Computed values

Task: estimate the G0W0 from r2SCAN + r2SCAN relaxation energies result for the Pt interstitial in ferroelectric orthorhombic ZrO2 (remark: a lower state may be missing; the guest may have taken a host atom's site; spin-orbit coupling matters here, and is left out; less sure for a partly filled d or f shell; the carriers may be the host's own; a charge may not be stable; the host's gap may be too narrow; not converged with the cell's size; not checked against measurements).
Answer: (2−/4−) defect level above the top of the valence band 5.32 eV

Q: What does rev-vdW-DF2//r2SCAN+rVV10 give for acetic acid adsorbed on a-TiO2 with an OH site density of 4.1 sites/nm² (1.46 nm² cell) (remark: not checked against measurements; one patch of a glass that a learned potential made)?
A: The molecular ΔE_ads (negative for binding) is -1.17 eV.

Task: estimate the r2SCAN+rVV10//rev-vdW-DF2 result for the reaction Al(N(CH3)2)3* + Co(tmeda)Cl2* → Al(N(CH3)2)3Cl* + Co(tmeda)Cl* on Al/Co-terminated CoAl(110) (tmeda: tetramethylethylenediamine) (remark: this method puts whole depositions too far uphill; the energy of spin polarization is rev-vdW-DF2's; the slab's lower magnetic state isn't used).
Answer: reaction energy E_rxn, non-interacting separate adsorbates -0.73 eV

Task: estimate the r2SCAN+rVV10 result for vacancy-compensated Gd-doped Pca2₁ Hf0.5Zr0.5O2, Gd on 6.25% of cation sites and vacancies on 1.56% of O sites ((001) film at -3% biaxial strain, one quasi-random Hf15Zr15Gd2O63 cell) (remark: not checked against measurements).
Answer: mean static relative permittivity at constant strain 21.7, out-of-plane static dielectric constant at fixed strain 25.3, average ion-clamped dielectric constant ε∞ 4.87, clamped static relative permittivity along a (long axis) 18.3, static dielectric constant along b at fixed strain 21.5 and static dielectric constant along the polar c axis at fixed strain 25.3

Task: estimate the rev-vdW-DF2 result for the reaction Ti(N(CH3)2)4(g) + Al(CH3)3(g) → TiAl(s) + 4 HCN(g) + 1/2 H2(g) + 7 CH4(g) (remark: this method missed its lab check, putting depositions too far uphill).
Answer: ΔEel for the reaction 4.20 eV, reaction free energy at 200 °C with each gas at 1 bar -2.56 eV, reaction free energy at 300 °C with each gas at 1 bar -3.81 eV and reaction free energy at 400 °C with each gas at 1 bar -5.05 eV

Q: What does RPBE//r2SCAN+rVV10 give for the reaction SbH3(g) → SbH2* + H* (dissociative adsorption) at two bonded surface atoms (bare Si and bare Si) on otherwise H-covered Si(110) (1.25 nm² cell) (remark: r2SCAN+rVV10 missed its lab check on barriers)?
A: The Ea from the adsorbed state is 0.08 eV, the saddle-point energy relative to the separated reactants is 0.09 eV and the ΔE‡_rev is 2.11 eV.

Task: estimate the transition-state theory on rev-vdW-DF2//r2SCAN+rVV10 result for the etch step (*NH)(*O)2SiF + HF(g) + HF(g) → (*O)2SiF2···*NH2 + HF(g) (HF adding across the Si-N back bond, with a second HF as the proton's relay; NH in place of one of the site's O neighbours) on silanol-terminated alpha-cristobalite SiO2 (101) surface, 4.9 OH nm⁻², all single silanols (1.63 nm² cell) (remark: r2SCAN+rVV10 missed its lab check on barriers; the products lie above the transition state).
Answer: base-10 logarithm of the forward rate constant in s⁻¹ at 25 °C, with the adsorbed state as the initial state 3.2, base-10 logarithm of the forward rate constant in s⁻¹ at 250 °C, with the adsorbed state as the initial state 6.8 and base-10 logarithm of the forward rate constant in s⁻¹ at 600 °C, with the adsorbed state as the initial state 8.7

Q: What does r2SCAN molecular dynamics give for a recoiling C atom in SiC [P63mc] (4H polytype, on one of the polytype's inequivalent sites, bonded to 4 Si, 192-atom cell at 0 K, kicked along [-0.03 -0.97 1 0.8], 57° from pointing at a bonded neighbour, on a line that passes 1.6 Å from the Si atom 4.1 Å ahead, one trajectory after a recoil of 22.6 eV)?
A: The PKA displacement at t = 24.24 fs is 3.04 Å, the PKA displacement at t = 37.08 fs is 3.74 Å, the PKA displacement at t = 54.68 fs is 4.28 Å, the PKA displacement at t = 82.63 fs is 4.10 Å, the PKA displacement at t = 121.73 fs is 4.11 Å and the PKA displacement at t = 182.28 fs is 4.15 Å.

Q: What does ωB97M-V//ωB97X-D3(BJ) give for gaseous SiF2(OSiMe3) (name: difluoro(trimethylsiloxo)silicon)?
A: The weight of Si-centered 3s orbitals in the relaxed anion's excess-electron orbital is 40 %, the weight of Si-centered 3p orbitals in the relaxed anion's excess-electron orbital is 38 %, the weight of F-centered 2p orbitals in the relaxed anion's excess-electron orbital is 13 %, the weight of O-centered 2p orbitals in the relaxed anion's excess-electron orbital is 4 % and the RMS radius of the excess-electron orbital in the relaxed anion is 1.7 Å.

Q: What does r2SCAN meta-GGA give for a Zn atom (bonded to 4 O at 1.92 to 2.16 Å) in amorphous phase of In-Ga-Zn-O with 2:1:1 cation stoichiometry (defect-free, quenched sample 2) (remark: such values missed their lab check; a learned potential made the glass; the sign means little, as η is near 1)?
A: The nuclear quadrupole coupling constant C_Q of ⁶⁷Zn is -26.2 MHz and the electric-field-gradient (EFG) asymmetry η is 0.98.

Q: What does r2SCAN-D4//ωB97X-D3(BJ) give for the Br⁻ + PO⁺ ion-pair channel of gas-phase POBr under electron impact (remark: not checked against measurements)?
A: The thermochemical threshold at 0 K is 8.51 eV.

Task: estimate the DFT (PBEsol) result for a single Mo adatom on the Ru(0001) surface whose outermost layer is one-quarter Cu (remark: not checked against measurements; the added element's arrangement is assumed).
Answer: surface migration energy by the hopping mechanism, easiest direction 1.302 eV